With r²SCAN+U, we obtain for RaLa2Mn2O7 (I4/mmm) an electric field gradient (EFG) V$_{zz}$ at radium nuclei of 19.8 ×10²¹ V/m², a quadrupole asymmetry parameter for radium of 0.00, an electric field gradient (EFG) V$_{zz}$ at lanthanum nuclei of -15.5 ×10²¹ V/m², a quadrupole asymmetry parameter for lanthanum of 0.00, a La quadrupolar coupling magnitude of 77.4 MHz and a highest ν$_{NQR}$(La) of 16.6 MHz.
With r²SCAN+rVV10, we obtain for CdKSb (P4/nmm) an electric field gradient (EFG) V$_{zz}$ at antimony nuclei of 1.22 ×10²¹ V/m², a quadrupole asymmetry parameter for antimony of 0.00, a Sb quadrupolar coupling magnitude of 16.0 MHz and a highest ν$_{NQR}$(Sb) of 4.80 MHz.
With r²SCAN, we obtain for Am$_{3}$Mg$_{2}$Sb$_{3}$O$_{14}$ (R$\bar{3}$m) an electric field gradient (EFG) V$_{zz}$ at antimony nuclei of -15.0 ×10²¹ V/m², a quadrupole asymmetry parameter for antimony of 0.21, a Sb quadrupolar coupling magnitude of 197 MHz and a highest ν$_{NQR}$(Sb) of 58.4 MHz.
With r²SCAN+rVV10, we obtain for Cs₄ZnH₆ (Cm, No. 8) an electric field gradient (EFG) V$_{zz}$ at zinc nuclei of -1.26 ×10²¹ V/m², a quadrupole asymmetry parameter for zinc of 0.40, a Zn quadrupolar coupling magnitude of 3.71 MHz and a highest ν$_{NQR}$(Zn) of 1.08 MHz.
With r²SCAN+rVV10, we obtain for TaCr$_{2}$Te$_{6}$ (C2/m) an electric field gradient (EFG) V$_{zz}$ at chromium nuclei of 1.32 ×10²¹ V/m², a quadrupole asymmetry parameter for chromium of 0.94, a Cr quadrupolar coupling magnitude of 4.80 MHz, a highest ν$_{NQR}$(Cr) of 2.73 MHz, an electric field gradient (EFG) V$_{zz}$ at tantalum nuclei of -17.0 ×10²¹ V/m² and a quadrupole asymmetry parameter for tantalum of 0.45.
With r²SCAN, we obtain for In$_{2}$YBa$_{3}$O$_{6}$ (P$\bar{3}$m1) an electric field gradient (EFG) V$_{zz}$ at oxygen nuclei of 3.46 ×10²¹ V/m², a quadrupole asymmetry parameter for oxygen of 0.50, an O quadrupolar coupling magnitude of 2.14 MHz and a highest ν$_{NQR}$(O) of 0.614 MHz.
Calculations on IrZnSr$_{2}$O$_{6}$ (P$\bar{1}$) with r²SCAN yield an electric field gradient (EFG) V$_{zz}$ at strontium nuclei of -4.01 ×10²¹ V/m², a quadrupole asymmetry parameter for strontium of 0.11, a Sr quadrupolar coupling magnitude of 29.6 MHz, a highest ν$_{NQR}$(Sr) of 4.93 MHz, an electric field gradient (EFG) V$_{zz}$ at zinc nuclei of 1.32 ×10²¹ V/m² and a quadrupole asymmetry parameter for zinc of 0.06.
With r²SCAN+rVV10, we obtain for AuIrBa$_{2}$N (P4/mmm) an electric field gradient (EFG) V$_{zz}$ at barium nuclei of -21.4 ×10²¹ V/m², a quadrupole asymmetry parameter for barium of 0.12, a Ba quadrupolar coupling magnitude of 122 MHz, a highest ν$_{NQR}$(Ba) of 61.3 MHz, an electric field gradient (EFG) V$_{zz}$ at nitrogen nuclei of -4.20 ×10²¹ V/m² and a quadrupole asymmetry parameter for nitrogen of 0.00.